DFT results

SiO2 (P3121), cleavage on the (10-10) plane, α-quartz structure, cut between atomic planes 0.61 Å apart, with Si outermost on one side and O on the other / DFT-r2SCAN / traction (at a rigid opening of 1.05 Å) 50.6 GPa / traction (at a rigid opening of 1.4 Å) 15.7 GPa / traction (at a rigid opening of 1.9 Å) 1.82 GPa / traction (at a rigid opening of 2.6 Å) 0.63 GPa / traction (at a rigid opening of 3.6 Å) 0.12 GPa
TiN (Fm-3m), cleavage fracture on a (100) plane decorated with Cu_Ti substitutional defects, 2.79 Cu per nm² or 1 per 4 primitive cells of the plane, neutral cell, cut between atomic planes 2.12 Å apart, with Ti and N outermost on both sides / DFT-r2SCAN / traction (at a rigid opening of 2.2 Å) 2.49 GPa
PdSi (Pnma), cleavage on the (001) plane, MnP-type structure, axes b < a < c, cut between atomic planes 0.89 Å apart, with Si outermost on both sides / DFT-r2SCAN / traction (at a rigid opening of 1.05 Å) 18.7 GPa / traction (at a rigid opening of 1.4 Å) 13.5 GPa / traction (at a rigid opening of 1.9 Å) 7.11 GPa / traction (at a rigid opening of 2.6 Å) 2.36 GPa / traction (at a rigid opening of 3.6 Å) 0.63 GPa
CoSi2 (Fm-3m), (111) cleavage with O occupying interstitial sites on the fracture plane, fluorite-type structure, 2.05 O per nm² or 1 per 4 primitive cells of the plane, neutral cell, cut between atomic planes 1.53 Å apart, with Si outermost on both sides / DFT-r2SCAN / traction (at a rigid opening of 0.25 Å) 26.9 GPa / traction (at a rigid opening of 0.45 Å) 30.8 GPa / traction (at a rigid opening of 0.65 Å) 28.1 GPa / traction (at a rigid opening of 0.9 Å) 22.2 GPa / traction (at a rigid opening of 1.4 Å) 9.40 GPa / traction (at a rigid opening of 2.2 Å) 2.05 GPa
TiSi2 (Cmcm), cleavage on the (001) plane, C49 structure, axes a < c < b, cut between atomic planes 1.78 Å apart, with Ti and Si outermost on both sides / DFT-r2SCAN / traction (at a rigid opening of 0.15 Å) 17.8 GPa / traction (at a rigid opening of 0.3 Å) 28.8 GPa / traction (at a rigid opening of 0.45 Å) 34.3 GPa / traction (at a rigid opening of 0.55 Å) 35.4 GPa / traction (at a rigid opening of 0.6 Å) 35.1 GPa / traction (at a rigid opening of 0.8 Å) 27.8 GPa
Ir3Ta (Pm-3m), cleavage on the (111) plane, L12 structure, cut between atomic planes 2.25 Å apart, with Ir and Ta outermost on both sides / DFT-r2SCAN / traction (at a rigid opening of 0.15 Å) 26.7 GPa / traction (at a rigid opening of 0.3 Å) 39.9 GPa / traction (at a rigid opening of 0.45 Å) 44.6 GPa / traction (at a rigid opening of 0.51 Å) 44.9 GPa / traction (at a rigid opening of 0.6 Å) 44.2 GPa / traction (at a rigid opening of 0.8 Å) 39.4 GPa
SnAu (P6_3/mmc), brittle cleavage parallel to the (10-10) crystallographic plane, NiAs-type structure, cut between atomic planes 1.26 Å apart, with Sn outermost on both sides / DFT-r2SCAN / traction (at a rigid opening of 1.4 Å) 4.37 GPa / traction (at a rigid opening of 1.9 Å) 2.59 GPa / traction (at a rigid opening of 2.6 Å) 1.16 GPa / traction (at a rigid opening of 3.6 Å) 0.42 GPa
Zr (P6_3/mmc), brittle cleavage parallel to the (10-10) crystallographic plane, cut between atomic planes 1.87 Å apart / DFT-r2SCAN (remark: r2SCAN probably overstates the clean faces' magnetism) / traction (at a rigid opening of 0.15 Å) 7.58 GPa / traction (at a rigid opening of 0.3 Å) 12.6 GPa / traction (at a rigid opening of 0.45 Å) 15.4 GPa / traction (at a rigid opening of 0.6 Å) 17.0 GPa / traction (at a rigid opening of 0.8 Å) 17.6 GPa / traction (at a rigid opening of 1.05 Å) 16.9 GPa
Cu (Fm-3m), cleavage fracture on a (111) plane decorated with Ag_Cu substitutional defects, 18.09 Ag per nm² or 1 per primitive cell of the plane, neutral cell, cut between atomic planes 2.06 Å apart / DFT-r2SCAN / traction (at a rigid opening of 2.2 Å) 2.59 GPa
LiF (Fm-3m), brittle cleavage parallel to the (100) crystallographic plane, cut between atomic planes 1.99 Å apart, with Li and F outermost on both sides / DFT-r2SCAN (remark: may be a few % off, from the grid) / traction (at a rigid opening of 1.4 Å) 2.49 GPa / traction (at a rigid opening of 1.9 Å) 0.82 GPa / traction (at a rigid opening of 2.6 Å) 0.03 GPa / traction (at a rigid opening of 3.6 Å) -0.09 GPa
Ir (Fm-3m), cleavage through a sheet of P on Ir sites in the (111) plane, 3.91 P per nm² or 1 per 4 primitive cells of the plane, neutral cell, cut between atomic planes 2.22 Å apart / DFT-r2SCAN / traction (at a rigid opening of 0.25 Å) 30.5 GPa / traction (at a rigid opening of 0.45 Å) 34.7 GPa / traction (at a rigid opening of 0.65 Å) 31.7 GPa / traction (at a rigid opening of 0.9 Å) 24.9 GPa / traction (at a rigid opening of 1.4 Å) 12.8 GPa / traction (at a rigid opening of 2.2 Å) 3.80 GPa
TaN (P-6m2), cleavage fracture on a (10-10) plane decorated with Si_Ta substitutional defects, WC-type structure, 2.95 Si per nm² or 1 per 4 primitive cells of the plane, neutral cell, cut between atomic planes 1.70 Å apart, with N outermost on one side and Ta on the other / DFT-r2SCAN (remark: r2SCAN probably overstates the clean faces' magnetism) / traction (at a rigid opening of 0.25 Å) 38.7 GPa / traction (at a rigid opening of 0.45 Å) 44.7 GPa / traction (at a rigid opening of 0.65 Å) 40.9 GPa / traction (at a rigid opening of 0.9 Å) 32.7 GPa / traction (at a rigid opening of 1.4 Å) 11.2 GPa / traction (at a rigid opening of 2.2 Å) 3.76 GPa
CdSe (P6_3mc), brittle cleavage parallel to the (10-10) crystallographic plane, wurtzite structure, cut between atomic planes 2.50 Å apart, with Cd and Se outermost on both sides / DFT-r2SCAN / traction (at a rigid opening of 0.15 Å) 4.91 GPa / traction (at a rigid opening of 0.3 Å) 7.31 GPa / traction (at a rigid opening of 0.45 Å) 8.17 GPa / traction (at a rigid opening of 0.51 Å) 8.24 GPa / traction (at a rigid opening of 0.6 Å) 8.13 GPa / traction (at a rigid opening of 0.8 Å) 7.33 GPa
BAs (F-43m), brittle cleavage parallel to the (111) crystallographic plane, cut between atomic planes 2.07 Å apart, with B outermost on one side and As on the other / DFT-r2SCAN / traction (at a rigid opening of 1.05 Å) 25.8 GPa / traction (at a rigid opening of 1.4 Å) 16.8 GPa / traction (at a rigid opening of 1.9 Å) 7.29 GPa / traction (at a rigid opening of 2.6 Å) 1.54 GPa / traction (at a rigid opening of 3.6 Å) 0.18 GPa
ZrN (Fm-3m), brittle cleavage parallel to the (210) crystallographic plane, cut between atomic planes 1.03 Å apart, with Zr and N outermost on both sides / DFT-r2SCAN (remark: r2SCAN probably overstates the clean faces' magnetism) / traction (at a rigid opening of 1.05 Å) 26.3 GPa / traction (at a rigid opening of 1.4 Å) 17.5 GPa / traction (at a rigid opening of 1.9 Å) 8.40 GPa / traction (at a rigid opening of 2.6 Å) 3.56 GPa / traction (at a rigid opening of 3.6 Å) 1.51 GPa
Fe (Im-3m), cleavage fracture on a (100) plane decorated with P_Fe substitutional defects, 3.22 P per nm² or 1 per 4 primitive cells of the plane, neutral cell, cut between atomic planes 1.39 Å apart / DFT-PBEsol / traction (at a rigid opening of 2.2 Å) 8.41 GPa